SnGd2S5 [#55] was studied in PBE+U, where its magnetic moment equals 0.0 μ_B/atom.
Within revPBE, Ru2PbBaO6 [#44] is found to have a magnetic moment of 0.4 μ_B/atom.